AlBNP in P3m1
functional: MACE-MPA-0 (machine-learned potential)
volume: 12 Å³ per atom